Computed values

Q: What does r²SCAN-D4//ωB97X-D3(BJ) give for the gas-phase dissociative ionization e⁻ + ZnCl(OMe) → ZnCl + OCH3⁺ (rearranged) + 2 e⁻ (remark: not checked against measurements)?
A: The thermochemical threshold energy at 0 K is 10.71 eV.

Task: estimate the DD-r²SCAN result for a Ta interstitial defect (Ta_i) in 4H-carborundum (minimum-energy configuration at every charge state) (remark: not checked against measurements).
Answer: lowest principal value of the elastic dipole (positive if it expands the crystal) (charge +2, Fermi level at the valence band top) 24.6 eV, middle principal value of the elastic dipole (positive if it expands the crystal) (charge +2, Fermi level at the valence band top) 27.4 eV and highest principal value of the elastic dipole (positive if it expands the crystal) (charge +2, Fermi level at the valence band top) 27.8 eV

Task: estimate the scalar-relativistic r²SCAN result for a neutral B atom interacting with a neutral F atom in vacuum (lowest-energy electronic state found).
Answer: highest occupied orbital energy (0.6 Å apart) -5.61 eV, highest occupied orbital energy (0.7 Å apart) -5.78 eV, highest occupied orbital energy (0.8 Å apart) -5.95 eV, highest occupied orbital energy (0.9 Å apart) -6.14 eV, highest occupied orbital energy (1 Å apart) -6.34 eV and highest occupied orbital energy (1.1 Å apart) -6.58 eV

Q: What does r2SCAN meta-GGA give for Y/Nb co-doped tetragonal HfO2 (P42/nmc) with 3.12% Y and 3.12% Nb on the cation sites (fully relaxed, single Hf30YNbO64 SQS) (remark: not checked against measurements)?
A: The shortest edge of the pseudocubic cell is 5.065 Å, the middle edge of the pseudocubic cell is 5.070 Å and the longest edge of the pseudocubic cell is 5.212 Å.

Q: What does r2SCAN meta-GGA give for the Ru adatom on Al/Ru-terminated Os2Al3-type Ru2Al3(110) (ideal cut) (remark: not checked against measurements; its lowest form is Ru on Al's site plus Al adatom; uses lower magnetic states in which it wasn't relaxed; this ideal face wouldn't be stable in equilibrium)?
A: The effective formation energy (against the bulk, stoichiometric crystal at 300 °C) is 1.61 eV.

Q: What does HSE06+rVV10 on r²SCAN+rVV10 geometries give for a single Fe atom on free-standing graphene with an N-doped divacancy (4 rim C atoms replaced by N) (remark: the same calculation in r2SCAN+rVV10 missed its lab check)?
A: The binding energy (at its deepest site, against the free atom, positive if bound) is 6.81 eV and the energy relative to an adatom on the pristine sheet (at its deepest site) is -6.67 eV.

Task: estimate the rev-vdW-DF2 result for Si-terminated Mo3Si(110) with one Si atom in the surface plane replaced by W (remark: this method missed its lab check on pure metals).
Answer: substitution energy (W taken from solid W, Si returned to solid Si) 3.05 eV and segregation energy (from the like site 3.2 Å deep, negative if this site is favored) 0.99 eV

Task: estimate the r2SCAN meta-GGA result for a Zn atom (bonded to 4 O; 3.99 Å from the defect) at interstitial H (charge -1; as a hydroxyl; nearest metals Zn at 2.5 Å, Ga at 2.7 Å, Ga at 2.8 Å, Zn at 2.8 Å and In at 2.9 Å) in amorphous InGaZnO4 (cooled at 3 K/ps) (remark: such values missed their lab check; a learned potential made the glass; metals trap two of the electrons, and in HSE06 such forms are almost never as stable as charge +1).
Answer: quadrupole coupling C_Q of ⁶⁷Zn -18.3 MHz and field-gradient asymmetry η 0.10

Task: estimate the r2SCAN meta-GGA result for interstitial Zr in diamond cubic Si (Fd-3m) (net spin 3 μB at charge +1 and 2 μB at charge 0) (remark: the spin is unsure; such values missed their lab check).
Answer: relaxation energy (charge +1, from the geometry of charge 0) 0.05 eV, Huang Rhys factor (charge +1, from the geometry of charge 0) 1.7, effective phonon energy (charge +1, along the +1/0 configuration coordinate) 28 meV, relaxation energy (charge 0, from the geometry of charge +1) 0.04 eV, Huang Rhys factor (charge 0, from the geometry of charge +1) 1.6 and effective phonon energy (charge 0, along the +1/0 configuration coordinate) 28 meV

Q: What does ωB97M-V/SMD//B3LYP-D4 with no outer waters give for Ta(C6H5O7)(OH)3⁻ (aq) (distorted octahedral, singlet, ligand bound by 1 alcohol O and 2 carboxyl O, protonated at carboxyl O; ligand, in any protonation state: citrate)?
A: The intrinsic atomic orbital charge on Ta is 1.99 e, the intrinsic atomic orbital charge on the citrate ligand is -1.85 e, the mean intrinsic atomic orbital charge per hydroxide ligand is -0.38 e and the intrinsic atomic orbital charge on the most positive H is 0.420 e.

Q: What does r²SCAN+rVV10//rev-vdW-DF2 give for the step HF* + O* → OH* + F* on the (0001) facet of Ru (remark: not checked against measurements)?
A: The reaction energy (each species adsorbed separately) is -0.14 eV.

Task: estimate the binary-encounter-Bethe (BEB) theory on Hartree-Fock orbitals with an ωB97M-V threshold result for gaseous Rh(PF3)3 (name: tris(trifluorophosphine)rhodium) (remark: not checked against measurements; Hartree-Fock's electronic state may differ from DFT's).
Answer: total electron-impact ionization cross section at 10 eV 0.130 Å², total electron-impact ionization cross section at 12 eV 0.504 Å², total electron-impact ionization cross section at 15 eV 1.43 Å², total electron-impact ionization cross section at 20 eV 3.37 Å², total electron-impact ionization cross section at 30 eV 8.98 Å² and total electron-impact ionization cross section at 50 eV 15.4 Å²

Task: estimate the r²SCAN on r²SCAN+rVV10 geometries result for an In atom (bonded to 2 C and Cl) of gaseous chlorodimethylindium (InMe2Cl) (isolated molecular species).
Answer: Bader charge of In (ground state) 1.27 e and Bader charge of In (with the core hole, counting its charge) 1.65 e

Q: What does HSE06 hybrid DFT give for near-interface oxygen vacancy in a-ZrO2/a-Al2O3 (5.7 Å inside amorphous ZrO2 from interface 1, site with 3 bonds to Zr, EF set at EV of amorphous ZrO2, exchange with O2 molecules) (remark: one site in one model; a lower structure may be missing; not checked against measurements)?
A: The formation energy (charge +2) is -2.80 eV.

Q: What does PBEsol on r²SCAN geometries give for Ag diffusing by the vacancy mechanism in nickel monosilicide (Pnma, orthorhombic) (at a Ni lattice site with a paired Ni vacancy, cell axes ordered b < a < c) (remark: the same calculation in r2SCAN missed its lab check; an upper bound)?
A: The activation energy of diffusion at a fixed vacancy concentration is 2.39 eV.

Task: estimate the transition-state theory on r²SCAN+rVV10 result for the reaction Hf-N + NH3 → Hf-NH2 + H-N of one molecule with one Hf-N bond in Hf2Si2O5N2 with an amorphous structure (a single typical 2.33 Å bond between the attacked Hf (bound to 6 O, 1 N) and the leaving N (bound to 1 Si, 3 Hf, angles to the bond 90°, 101°, 114°)) (remark: not checked against measurements; a learned potential made the glass; other bonds change too; the search is unsure in glasses with a metal; includes a lasting rearrangement of the glass; no tunnelling or back reaction).
Answer: log10 of the rate per bond in s⁻¹ (in equilibrium with the gas at 1 bar, 400 °C) -9.6 and log10 of the rate per bond in s⁻¹ (in equilibrium with the gas at 1 bar, 900 °C) -3.6